Calculated properties

* nickel monosilicide (001) [Pnma]/barium titanate (110) [P4mm]: r²SCAN+rVV10 (remark: this method failed a lab check: work of separation) work of separation 1.50 J/m²
* MgCu2 (110) [Fd-3m]/nickel monoboride (110) [Cmcm]: r²SCAN+rVV10 work of separation 3.67 J/m², shortest distance across 2.03 Å, contact potential -0.645 eV
* molybdenum (100) [Im-3m]/cobalt aluminide (100) [Pm-3m]: r²SCAN+rVV10 work of separation 5.55 J/m², shortest distance across 2.31 Å, contact potential -0.463 eV
* YPt2 (100) [Fd-3m]/calcium molybdate (001) [I41/a]: r²SCAN+rVV10 (remark: this method failed a lab check: work of separation) work of separation 1.67 J/m²
* potassium hexachloroplatinate (100) [Fm-3m]/hafnium oxide (001) [P42/nmc]: r²SCAN+rVV10 work of separation 0.258 J/m², shortest distance across 2.84 Å, interface dipole -1.49 eV
* zirconium disulfide (0001) [P-3m1]/DyNiSb (110) [F-43m]: r²SCAN+rVV10 work of separation 1.16 J/m², shortest distance across 2.24 Å, interface dipole 1.84 eV
* R-3c GaF3(01-12) on R-3c RhF3(01-12): r²SCAN+rVV10 work of separation 2.15 J/m², shortest distance across 1.89 Å, interface dipole 0.653 eV
* aluminum (111) [Fm-3m]/lanthanum oxyorthosilicate (100) [P21/c]: r²SCAN+rVV10 (remark: this method failed a lab check: work of separation) work of separation 1.03 J/m²
* hafnium oxide (001) [P42/nmc]/barium stannate (100) [Pm-3m]: r²SCAN+rVV10 work of separation 1.69 J/m², shortest distance across 1.99 Å, interface dipole 0.881 eV
* barium hexafluoronickelate(IV) (11-20) [R-3m]/germanium selenide (100) [Pnma]: r²SCAN+rVV10 work of separation 0.739 J/m², shortest distance across 1.76 Å, interface dipole 2.23 eV
* RbTmO2 (0001) [R-3m]/tungsten diselenide (0001) [P63/mmc]: r²SCAN+rVV10 work of separation 0.292 J/m², shortest distance across 3.79 Å, interface dipole -2.63 eV
* potassium (110) bonded to rock salt-structured hafnium carbide (001): r²SCAN+rVV10 work of separation 0.680 J/m², work of adhesion (at most twice the metal's surface energy) 0.265 J/m², contact angle 0 degrees, spacing 2.95 Å